Simulation summary

YCu4P2 in P42/mnm, (001) surface, 3.7 Å film by HISS → N(E) within ~0.2 eV of EF 0.393 states/eV per atom
B2 Be1 C2 in Pmmn, neutral V_{C} center (site 2 of 3), 40 atoms/cell by r²SCAN → average outward relaxation of the first-neighbor shell around the defect -0.017 Å, greatest distance moved by any host atom 0.083 Å
H1 Te2 V1 in R3m, neutral v_{H} center, relative to the pure elements, supercell of 28 atoms by TM (remark: doubtful: it includes the strain energy of another functional's geometry) → E_f 0.2 eV
Ba1 H1 In1 Sn1 in P3m1, Ge_{In} center, substitution level 1/9 by PBEsol (remark: doubtful) → substitutional energy 0.4 eV
Ga2 In5 N7 in I4̄m2 by r²SCAN+SOC (remark: doubtful: it includes the strain energy of another functional's geometry) → E_form -0.2 eV per atom
Ba1 O8 P2 Th1 in C2/c, neutral V_{O} center (site 3 of 4), relative to the pure elements, supercell of 48 atoms by optB86b-vdW (remark: doubtful: it includes the strain energy of another functional's geometry) → E_f 4.9 eV
Hf1 Se3 Tl2 in P2₁/m by vdW-DF3-opt2 → calculated Eg (direct) 0.552 eV
(110) As1 Mo1 P1 surface in C2/m, 11.8 Å thin film by HSE12 → N(E) within ~0.2 eV of EF 0.274 states/eV per atom